Computed values

Crystal	Symmetry	System	Method	Remark	Result
pyrochlore La2Hf2O7	Fd-3m	(110) surface, ending in half a plane of LaHf over 2 O, from the bulk band edges	r2SCAN	-	electron affinity -0.4 eV
BiScMoO₆(112̄4)	P3̄1c	O termination above O and BiScMoO₂	r2SCAN	-	tensile surface stress averaged over directions -0.4 N/m
Na₂Nb₂(P₂O₇)₃(112̄0)	P6₃/m	4 O termination above 2 O (out of P₂O₂), a half layer of O, 2 P (out of P₂O₂) and P₄O, from the bulk band edges	HSE06	-	electron affinity 7.1 eV
silver bismuthate(011̄2)	R3̄	O termination above O and Ag	r2SCAN	-	outer atoms move out from slab middle (O) 0.40 Å
η-Mn3N2	I4/mmm	dilute Cu solute	r2SCAN	it replaces Mn	heat of solution at saturation 0.81 eV; change of volume -1.3 Å³ per solute atom
Ti₃Te₅	P1̄	-	r2SCAN+rVV10	-	magnetic moment 0.1 μB/atom
ordered In₀.₅Ga₁.₅O₃	P1̄	N_O center, most favourable growth environment for this defect, position 2i, (x, y, z) = (0.46, 0.35, 0.93)	r2SCAN with HSE06 band edges	-	formation energy with Fermi level at valence band top (charge +1) 1.83 eV; formation energy with Fermi level at valence band top (charge 0) 2.90 eV; formation energy with Fermi level at valence band top (charge -1) 4.77 eV
YPSe₃S(011)	P1̄	Se (out of YSe) termination above Se, P, Y (out of YSe) and S	r2SCAN+rVV10	-	surface energy 0.3 J/m2
Hf₂ON₂	P1	Si_N center, Wyck. 1a, frac. coords. 0.98 0.2 0.92	HSE06	further charges may be stable	transition level above valence band (+3/+1) 1.95 eV; transition level below conduction band (+3/+1) 1.22 eV; transition level above valence band (+1/-1) 2.33 eV; transition level below conduction band (+1/-1) 0.84 eV
Dy₃AgGeS₇	P6₃	V_Dy center, defect formation energy minimized over growth conditions	r2SCAN with HSE06 band edges	further charges may be stable	formation energy with Fermi level at valence band top (charge +3) 1.56 eV; formation energy with Fermi level at valence band top (charge +1) 1.85 eV; formation energy with Fermi level at valence band top (charge -1) 3.15 eV; formation energy with Fermi level at valence band top (charge -2) 4.03 eV; formation energy with Fermi level at valence band top (charge -3) 5.15 eV
rutile ruthenium dioxide	-	tungsten dissolved at low concentration	r2SCAN	it replaces Ru; with a chemical potential of -1.38 eV for the replaced atom	heat of solution from its element -5.09 eV
příbramite (copper antimony diselenide)	-	V_Sb⁰ center, antimony-rich environment	r2SCAN+rVV10	-	formation energy 1.2 eV
Ni₂CuAl(001)	P4/mmm	CuAl termination above 2 Ni	r2SCAN	-	work function 4.2 eV
cubic barium stannate(210)	-	a half layer of BaO termination above SnO₂	r2SCAN	-	filled surface states above valence top 0.13 eV; tensile surface stress averaged over directions 0.4 N/m
3R-YCuO₂	-	Hᵢ center	r2SCAN with HSE06 band edges	-	emission width at 300 K (hole capture at charge -1) 0.45 eV
Sr₃Mg₂Cu₂As₄(101̄2)	P3̄m1	a half layer of Sr termination above Cu	r2SCAN	-	outer atoms move out from slab middle (Sr) -0.42 Å
Ba₂Rh₂In₃(201̄)	C2/m	Ba termination above In	r2SCAN	-	tensile surface stress averaged over directions 1.3 N/m
Bi₇Nb₃O₁₈	P1	V_Nb center, Wyck. 1a, frac. coords. 0.43 0.96 0.41	HSE06	-	transition level above valence band (+1/0) 0.39 eV; transition level below conduction band (+1/0) 2.86 eV; transition level above valence band (0/-1) 0.70 eV; transition level below conduction band (0/-1) 2.55 eV; transition level above valence band (-1/-5) 1.26 eV; transition level below conduction band (-1/-5) 2.00 eV
arsenopyrite-type rhodium diphosphide	-	Ge_P center, on the 4e position, fractional coordinates 0.34, 0.62, 0.13	HSE06	-	transition level above valence band (0/-1) 0.00 eV; transition level below conduction band (0/-1) 0.82 eV
LiTlNd2Mo4O16	C2/c	N on O's site, site 8f at 0.15 0.17 0.04, in the growth that favours it most	r2SCAN with HSE06 band edges	-	formation energy with Fermi level at valence band top (charge +3) 1.10 eV; formation energy with Fermi level at valence band top (charge +2) 1.50 eV; formation energy with Fermi level at valence band top (charge +1) 2.12 eV; formation energy with Fermi level at valence band top (charge 0) 2.89 eV; formation energy with Fermi level at valence band top (charge -1) 4.19 eV
BiInTeS2	P21/m	N on S's site, site 2e at 0.95 0.25 0.12, in the growth that favours it most	r2SCAN+rVV10 with HSE06 band edges	-	formation energy with Fermi level at valence band top (charge +1) 2.53 eV; formation energy with Fermi level at valence band top (charge 0) 2.65 eV; formation energy with Fermi level at valence band top (charge -1) 2.79 eV
Sr₅Co₂N₄(110)	P4/ncc	a half layer of Sr termination above CoN₂, from the bulk band edges	r2SCAN	-	electron affinity 2.6 eV
Al₂Si₄O₁₁	P1̄	-	r2SCAN+rVV10	-	exfoliation energy 14.9 meV/Å²; exfoliation energy 21 meV/atom; layer ionisation energy 7.27 eV; layer electron affinity 2.20 eV; layer thickness between outermost nuclei 6.79 Å
TiCuBi	Pmma	-	r2SCAN+rVV10	-	states at Fermi level with spin-orbit coupling 0.53 per eV per atom
mullite-type Bi₂Fe₄O₉(100)	-	Bi termination above FeO, from the bulk band edges	r2SCAN+U	-	ionization potential 4.9 eV
hcp dysprosium(101̄0)	P6₃/mmc	Dy termination above Dy	r2SCAN	-	outer atoms move out from slab middle (Dy) -0.08 Å
Mo2N	I41/amd	(110) surface, ending in Mo2N over Mo2N	r2SCAN	-	surface energy 2.8 J/m2
ordered Ga₀.₅Al₀.₅Sb(110)	I4̄2d	GaAlSb₂ termination above GaAlSb₂	r2SCAN+rVV10	-	surface energy 0.7 J/m2
strontium nitrate	Pa3̄	V_O center	r2SCAN with HSE06 band edges	-	transition level above valence band (+1/0) 1.41 eV; transition level below conduction band (+1/0) 4.47 eV
wurtzite-kesterite Ag₂ZnSiS₄	-	N_S center, 2a site, fractional coordinates 0.61, 0.13, 0.01, growth limit where the defect forms most readily	r2SCAN with HSE06 band edges	further charges may be stable	formation energy with Fermi level in mid gap 2.25 eV
Zr₅C₄N(101̄1)	R3̄m	a half layer of Zr termination above N and, on the other side, a half layer of Zr termination above C, Zr, C, Zr, C, Zr and C	r2SCAN	-	mean surface energy 3.31 J/m²; mean tensile surface stress averaged over directions -0.7 N/m
rhombohedral bismuth telluride	-	Pb_Bi center, defect formation energy minimized over growth conditions	r2SCAN+rVV10 with HSE06 band edges	-	formation energy with Fermi level at valence band top (charge 0) 0.49 eV; formation energy with Fermi level at valence band top (charge -1) 0.49 eV